Computed values

At the DFT (r2SCAN) level, CoCN2 in P63/mmc shows a formation energy per atom of 0.18 eV atom⁻¹. At the DFT (r2SCAN) level, Ru$_{2}$NiAl in P4/mmm, No. 123 shows a formation energy per atom of -0.25 eV atom⁻¹. At the rVV10 level, Ge$_{2}$H$_{4}$O$_{2}$SSe in Pc, No. 7 shows a formation energy per atom of -0.28 eV atom⁻¹. At the DFT (PBEsol) level, VGa in Cmcm, No. 63 shows a formation energy per atom of -0.17 eV atom⁻¹. At the vdW-DF-C09 level, Y$_{3}$ZrIr$_{2}$Rh$_{2}$ in P4mm, No. 99 (remark: doubtful: it includes the strain energy of another functional's geometry) shows a formation energy per atom of -0.84 eV atom⁻¹. At the PET-OMAD-S (machine-learned potential) level, Ta$_{5}$Pd in P4/mmm, No. 123 shows a formation energy per atom of -0.10 eV atom⁻¹. At the SCAN level, KCdCO$_{3}$F in P$\bar{6}$m2, No. 187 shows a formation energy per atom of -1.94 eV atom⁻¹. At the hybrid DFT (HSE06) level, Mo$_{5}$Ru$_{3}$Ni$_{2}$ in Cm, No. 8 shows a formation energy per atom of 0.20 eV atom⁻¹. According to DFT (r2SCAN), HfZrPtSe$_{6}$ in Cm, No. 8 (remark: doubtful: it includes the strain energy of another functional's geometry) has a formation energy per atom of -1.14 eV atom⁻¹. According to DFT (r2SCAN), Cd$_{6}$STe$_{5}$ in C2/m, No. 12 (remark: doubtful: it includes the strain energy of another functional's geometry) has a formation energy per atom of -0.41 eV atom⁻¹. According to PET-MAD-S 1.6 (machine-learned potential), Mo$_{3}$C$_{2}$ in P4/mbm, No. 127 has a formation energy per atom of 0.17 eV atom⁻¹. Experimentally, Mo3C2 (phase not stated) has a formation enthalpy of -0.133 eV/atom. At the rSCAN level, ordered Sn$_{0.5}$Ge$_{0.5}$Se$_{0.5}$Te$_{0.5}$ in Pmmm, No. 47 (remark: doubtful: it includes the strain energy of another functional's geometry) shows a formation energy per atom of -0.14 eV atom⁻¹.